{"formula": "cubic argon (Ar)", "sg": "Pm-3n", "xc": "SevenNet-l3i5+D3(BJ) (machine-learned potential)", "lowest zone-center optical phonon frequency (negative if imaginary) [1/cm]": -50.67}
{"formula": "orthorhombic RhAuAg4", "sg": "Pmmm", "xc": "optB86b-vdW", "remark": "doubtful: it includes the strain energy of another functional's geometry", "formation energy [eV atom⁻¹]": 0.11}
{"formula": "monoclinic NaSr2LaSe4", "sg": "P2/m", "case": "-1.5% isotropic strain within the (001) plane", "xc": "MS1", "atomic volume [Å3/atom]": 29.3}
{"formula": "rhombohedral Ti3Se", "sg": "R-3c", "xc": "PBEsol+U", "density of states within about 0.2 eV of the Fermi energy [states/eV per atom]": 1.303}
{"formula": "Ba2I3Br", "sg": "P-4m2", "xc": "rVV10", "formation energy [eV atom⁻¹]": -2.24}
{"formula": "trigonal Sn2CdS2Se", "sg": "P3m1", "case": "lattice fixed to that of Pb2CdS2Se", "xc": "r2SCAN", "mean nearest-neighbor separation [Å]": 2.777, "mean distance between the tin site and the 6 closest atoms [Å]": 2.989}
{"formula": "orthorhombic Al2B3N4Sb", "sg": "Imm2", "xc": "optB88-vdW", "computed band gap [eV]": 0.00}
{"formula": "monoclinic Ba2LaSbO6", "sg": "C2/m", "xc": "HSE06", "computed band gap [eV]": 5.80}